DFT results

Task: estimate the r2SCAN result for a (321)-oriented surface of Cr (chromium metal) [Im3̄m].
Answer: specific surface energy 2.95 J/m^2
Measurements on Cr (bcc, Im-3m) find a mean surface energy of 2.2 J/m².

Q: What does LAK give for TiNiSn (titanium nickel tin) [F4̄3m]?
A: The calculated density is 6.94 g/cc.
Experimentally, TiNiSn (F-43m) has a density of 7.14 g/cm³ (AgAsMg type, powder, X-ray density).

Task: estimate the r2SCAN result for Zn₇In₅N₈ [P3m1].
Answer: total magnetic moment per atom 0.00 μB per atom

Task: estimate the r2SCAN result for the LaCuO₃ (112̄0) surface [R3̄c].
Answer: specific surface energy 1.20 J/m^2

Q: What does r2SCAN give for La₈O₁₀F₃ [R3̄m]?
A: The volume is 16.4 Å^3/atom.

Task: estimate the r2SCAN result for FeIr₂Zn₂ [I4/mmm].
Answer: heat of formation -0.23 eV per atom

Task: estimate the the study of a defect (r2SCAN, along one configuration coordinate) result for Zr on Nb's site in Cu15TaNb4S20 [P-42m].
Answer: RT width of the acceptor PL band 0.07 eV

Task: estimate the r2SCAN+rVV10 result for Ag (elemental silver) [P4₁32].
Answer: shear elastic modulus 20 GPa and Young's modulus 57 GPa
When Ag (Fm-3m) is measured, the Young's modulus is 83 GPa (polycrystal, annealed, commercial purity). When Ag (fcc, Fm-3m) is measured, the shear modulus is 29 GPa.

Q: What does r2SCAN give for a neutral Al-site vacancy in ZnAl₄As₄Se [R3m] (aluminum chemical potential at its upper limit)?
A: The ΔE_f is 4.49 eV.

Q: What does r2SCAN+U give for Mg₂NiO₄ [Cmmm]?
A: The volume is 10.0 Å^3/atom.

Task: estimate the r2SCAN+rVV10 result for the IrPtB (100) surface [Pnma].
Answer: specific surface energy 2.12 J/m^2

Q: What does DD-r2SCANH with spin-orbit coupling give for Cu₂HfI₆ [Pc]?
A: The computed band-gap energy is 2.81 eV.

Q: What does r2SCAN give for the Mo₃Te₃S (101̄1) surface [R3̄] (remark: on (10−11), nearest to Mo and Te)?
A: The activation barrier E_a for dissociative adsorption of H₂O(g) calculated with the r2SCAN functional is 0.51 eV, the r2SCAN H₂O* dissociation barrier is 1.33 eV, the r2SCAN saddle-point energy for H₂O dissociation is 0.51 eV and the r2SCAN dissociative adsorption energy of H₂O (adjacent fragments) is 0.37 eV.

Task: estimate the r2SCAN result for MnFeSi2Te2 [C2/m].
Answer: calculated density 5.93 g/cc, energy above the lowest-energy combination of other phases 252 meV per atom, E_coh 3.72 eV per atom and density of states at the Fermi level 0.21 per eV per atom

Q: What does r2SCAN give for BaHfN₂ [P4/nmm]?
A: The shear elastic modulus is 45 GPa and the Young's modulus is 119 GPa.

Task: estimate the r2SCAN result for Sc2Ti2O7 [C2/m].
Answer: heat of formation -3.56 eV per atom

Q: What does HSE06 with spin-orbit coupling give for ordered In₀.₃Al₀.₇Sb [C222]?
A: The computed band-gap energy is 1.32 eV.

Q: What does r2SCAN give for C3H3O3N3 [C2/c]?
A: The r2SCAN high-frequency relative permittivity is 2.67.

Q: What does G0W0@r2SCAN (with r2SCAN's spin-orbit coupling added) give for Na₂Ba₃HgPo₂Te₂ [P4/nmm]?
A: The computed direct QP gap (G₀W₀+SOC) is 1.75 eV and the computed E_g,dir − E_g (G0W0+SOC) is 0.22 eV.

Task: estimate the HSE06 result for K₂NbF₇ (potassium heptafluoroniobate(V)) [P2₁/c].
Answer: computed band-gap energy 6.96 eV

Q: What does r2SCAN give for Pt8Ag [P-31m]?
A: The volume is 15.4 Å^3/atom.

Q: What does r2SCAN+U give for CdNi₃F₈ [R3̄] (remark: the magnetic order is undecided)?
A: The site magnetic moment (max.) is 1.75 Bohr magnetons, the magnetisation μ_0M is 0.18 T and the energy advantage of parallel spin alignment over the best alternative arrangement is -9 meV per magnetic atom.

Q: What does r2SCAN+rVV10 give for LiGa5S8 [C2]?
A: The volume is 20.7 Å^3/atom.

Task: estimate the G0W0@r2SCAN result for Y₃AlO₆ [Cmc2₁].
Answer: computed E_g^QP (G₀W₀) 6.77 eV